DFT results

Q: What does r²SCAN give for Zn substituting for In in spinel CdIn2O4 in Fd-3m (1 in 16)?
A: The unit cell dimension a is 9.174 Å, the mean dopant–neighbour distance over the 6 closest atoms is 2.104 Å and the change in average atomic volume is -0.884 %.

Q: What does r²SCAN+D3(BJ) give for Hf2ZrSe2Te4 in P3m1?
A: The unit cell dimension a is 3.909 Å and the cell length c is 19.76 Å.

Q: What does r²SCAN give for Cu substituting for Zn (site 1 of 2) in Cd2Zn3O5 in Imm2 (1 in 9)?
A: The unit cell dimension a is 3.374 Å, the b lattice parameter is 16.95 Å, the cell length c is 4.667 Å, the mean dopant–neighbour distance over the 4 closest atoms is 1.978 Å and the change in average atomic volume is -0.372 %.

Q: What does GGA-PBEsol give for substitutional Li on the Ni site (LiNi) (site 3 of 5) in CoPd$_{2}$Ni$_{5}$ in R3m (20% Li-doped)?
A: The unit cell dimension a is 2.570 Å, the cell length c is 50.13 Å, the mean dopant–neighbour distance over the 12 closest atoms is 2.585 Å and the change in average atomic volume is 2.669 %.

Q: What does r²SCAN give for LaPt$_{2}$Ag$_{3}$ in P6/mmm?
A: The unit cell dimension a is 5.448 Å and the cell length c is 4.647 Å.

Q: What does r²SCAN give for substitutional Si on the Ga site (SiGa) in In$_{2}$GaAlAs$_{4}$ in I$\bar{4}$2m (on 1 of 5 sublattice sites)?
A: The unit cell dimension a is 5.881 Å, the cell length c is 11.85 Å, the mean dopant–neighbour distance over the 4 closest atoms is 2.419 Å and the change in average atomic volume is 0.535 %.

Task: estimate the r²SCAN result for TaMoRuCo$_{5}$ in Amm2.
Answer: unit cell dimension a 4.129 Å, b lattice parameter 5.164 Å, cell length c 8.960 Å, ρ 11.69 g/cm³, average nearest-neighbor distance 2.485 Å and average distance from Co to its 12 nearest neighbors 2.558 Å

Q: What does r²SCAN+D3(BJ) give for substitutional As on the Te site (AsTe) (next to 2 Mo and 1 W) in WMo$_{3}$Se$_{5}$Te$_{3}$ in P1 (on 1 of 6 sublattice sites)?
A: The unit cell dimension a is 3.376 Å, the b lattice parameter is 5.834 Å, the cell length c is 13.82 Å, the mean dopant–neighbour distance over the 3 closest atoms is 2.543 Å and the change in average atomic volume is -1.364 %.